r2SCAN+D3(BJ)-ATM gives monoclinic MgAl2Se3S in Cm (remark: doubtful) a direction-averaged hole mass mh (harmonic mean) of 0.816 mₑ.
DFT-PBEsol predicts that AgCd2InS4 in I-42m has a direction-averaged hole mass mh (harmonic mean) of 0.249 mₑ, a G_Hill of 16.89 GPa, an isotropic Young's modulus in the Voigt–Reuss–Hill (VRH) scheme of 46.45 GPa, a C11 of 74.80 GPa and a C12 of 56.23 GPa.